Compound  Symmetry  Case  Functional  Remark  Theoretical strength in uniaxial strain, taken at the first true-stress peak [GPa]  Critical engineering strain ε_c at peak tensile stress [%]
NiAl  Pm-3m  in uniaxial strain normal to (110), lateral lattice held  PBEsol  not checked against measurements; in r2SCAN an instability sets in before the peak  28.9  21
cubic PtAl₂  Fm3̄m  fluorite structure, strained along the (111) plane normal with transverse dimensions clamped  PBEsol  not checked against measurements  21.6  21